Calculated properties

## Sb1 Sc1 Se1 Te2 in R3m, No. 160, 2D form, 3 layers thick
PBE+D3(BJ) results
remark: doubtful
work function: 5.68 eV

## trigonal Ti2C (11-20) in R-3m, No. 166, t_film = 6.1 Å
DFT-LDA results
remark: doubtful: it includes the strain energy of another functional's geometry
E_surf: 3.31 J/m²

## Al1 Ga1 O3 in R-3, No. 148
SevenNet-0 (machine-learned potential) results
volume: 9.4 A^3/atom

## ScGaAlInO6 in R3, Zn substituting for Al, 1 in 4
MACE-MPA-0 (machine-learned potential) results
ΔE_sub: 4.91 eV

## S1 Sb2 Se1 Te1, neutral tellurium-site vacancy (3-fold site) in a sheet, 20-atom simulation cell
PBE0@PBE results
remark: doubtful
ionization potential (IP): 5.34 eV

## Al5 Ga1 N6 in Cm, No. 8, neutral aluminum-site vacancy (site 5 of 5), 36-atom simulation cell
PBE+D3(BJ) results
cell spin magnetic moment: 3 μ_B
maximum site-projected spin moment: 0.442 μ_B

## thortveitite (Sc2Si2O7), (110) facet, t_film = 15.2 Å
PET-OMat-S+D3(BJ) (machine-learned potential) results
E_surf: 1.11 J/m²

## Pd1 Pt1 Se2 Te2 in Pm, No. 6
GGA-PBEsol results
lattice parameter a: 4.907 angstrom
b lattice parameter: 3.908 angstrom
lattice constant c: 6.770 angstrom

## Nb1 S3 Se1 W1 in P1, No. 1, selenium-site bromine (next to 2 Nb and 1 W), substituted fraction x = 1/4
r2SCAN+D3(BJ) results
density of states within about 0.4 eV of the Fermi energy: 0.364 states/eV per atom

## ordered In0.5Ga0.5As0.5Sb0.5 in Pmm2, No. 25
PET-OMAD-S (machine-learned potential) results
ΔEf: -0.14 eV atom⁻¹

## Cu1 O1, film with its surfaces parallel to the (101) planes, approx. thickness 8 Å, Se instead of the outermost O
GGA-PBE results
work function: 4.95 eV

## ordered W0.5Mo0.5 (010) in Imma, No. 74, t_film = 4.4 Å
DFT-LDA results
density of states within about 0.2 eV of the Fermi energy: 0.982 states/eV per atom